{"formula": "BBaF3O", "sg": "P21/c, monoclinic", "case": "Ni substitutional on B (Ni_B), 1 in every 8 substituted", "xc": "GGA-PBEsol", "remark": "doubtful: the cell isn't fully relaxed", "computed widest gap near the Fermi level [eV]": 4.215, "computed gap between filled and empty levels [eV]": 0.976}
{"formula": "SSe4TeZr3", "sg": "P3m1, trigonal", "case": "neutral Se antisite on the Te site (Se_Te), 36-atom supercell, elemental reference states", "xc": "rev-vdW-DF2", "remark": "doubtful: it includes the strain energy of another functional's geometry", "defect formation energy [eV]": -0.5}
{"formula": "Ca2GaPt4Si3", "sg": "C222, orthorhombic", "case": "Al substitutional on Si (Al_Si) (5-fold site), 1 in every 9 substituted", "xc": "r²SCAN", "substitution energy [eV]": -0.1}
{"formula": "Cr3Te8Ti", "sg": "R-3m, rhombohedral", "xc": "rev-vdW-DF2", "density of states within about 0.4 eV of the Fermi level [states/eV per atom]": 0.517, "largest spin moment on one atom [μB]": 2.636}
{"formula": "Cd2SnGeAs4", "sg": "I-4", "case": "(100) surface, 6.0 Å film", "xc": "HSE", "electron affinity [eV]": 3.7}
{"formula": "MgHfBi", "sg": "P4/nmm", "case": "(100) surface, 8.7 Å film", "xc": "r²SCAN", "density of states within about 0.2 eV of the Fermi level [states/eV per atom]": 0.354}
{"formula": "M'-O4TaY", "case": "Ir substitutional on Ta (Ir_Ta), 1 in every 4 substituted", "xc": "HSE", "lattice constant a [Å]": 5.095, "lattice constant b [Å]": 5.519, "lattice constant c [Å]": 5.296, "mean distance from the doped site to its 6 nearest neighbours [Å]": 1.973, "change in volume per atom [%]": 0.562}
{"formula": "Cu2Rh", "sg": "P-3m1, trigonal", "case": "(0001) face, 18.8-Å-thick slab", "xc": "SCAN", "work function [eV]": 5.1}